* rhombohedral As₂CaZr (space group R3̄m): DFT-r2SCAN E_f -1.41 eV atom⁻¹
* Ac2GeO5 (space group Pnma): DFT-r2SCAN E_f -3.02 eV atom⁻¹
* Zn2GeTe4 (space group I-4): r2SCAN+rVV10 E_f -0.31 eV atom⁻¹
* trigonal Au₆Bi₂Ca (space group P3m1): DFT-r2SCAN E_f -0.28 eV atom⁻¹
* monoclinic In₆S₇ (hexaindium heptasulfide) (space group P2₁/m): r2SCAN+rVV10 E_f -0.72 eV atom⁻¹
* monoclinic B₈La₂O₁₅ (space group P2/c): DFT-r2SCAN E_f -2.90 eV atom⁻¹
* NaCaPt4 (space group F-43m): DFT-r2SCAN E_f -0.80 eV atom⁻¹
* orthorhombic MoN₂Zr (space group Pnma): r2SCAN+rVV10 E_f -1.36 eV atom⁻¹
* orthorhombic CeFe₂Ga₈ (space group Pbam): DFT-r2SCAN E_f -0.29 eV atom⁻¹
* CaSi7N10 (space group Pc): r2SCAN+rVV10 E_f -1.33 eV atom⁻¹
* rhombohedral BiGdTe₃ (space group R3m): r2SCAN+rVV10 E_f -0.93 eV atom⁻¹
* monazite-type lanthanum chromate(V): r2SCAN+U E_f -2.79 eV atom⁻¹
* rhombohedral LaO₂Rb (space group R3̄m): DFT-r2SCAN E_f -2.83 eV atom⁻¹
* monoclinic As₄Os (space group C2/m): DFT-r2SCAN E_f -0.13 eV atom⁻¹
* cubic Br₆Rb₂Tc (space group Fm3̄m): r2SCAN+rVV10 E_f -1.31 eV atom⁻¹
* gamma-molybdenum monocarbide (space group P6̄m2): DFT-r2SCAN E_f -0.16 eV atom⁻¹ [expt.: formation enthalpy = -8.4 kJ/mol (simple hexagonal, 298 K)]